hydroxylated monoclinic ZrO2(-111) facet bearing 4.5 bridging OH groups per square nanometer, reaction O-[C5H13O2Si]* + Hf(NMe2)4 → O-Hf(NMe2)3* + [C5H13O2Si]NMe2* (Hf(NMe2)4 = tetrakis(dimethylamido)hafnium) at a full inhibitor layer of trimethoxy(propyl)silane (bound by Si(nPr)(OMe)3 + H* → SiC5H13O2* + CH4O; 2.3 per nm²), less one molecule per cell,, surface cell area 1.33 nm² by optB88-vdW//r2SCAN+rVV10 (remark: not checked against measurements) -> adsorbed-product state energy with respect to the isolated reactants -0.27 eV